Computed values

| Compound | Space group | System | Method | Result |
|---|---|---|---|---|
| VPt3 | Pm-3m | (311) surface, 5.8 Å film | r2SCAN meta-GGA | average DOS within approximately ±0.2 eV of the Fermi level 0.913 states/eV per atom; electron spin polarization in an energy window around E_F 37.94 %; highest spin moment of any atom 1.826 Bohr magnetons |
| TiMoAl4 | Imma | (001) surface, 12.1 Å film | MACE-MPA-0 (machine-learned potential) | γ_surf 1.64 J/m^2 |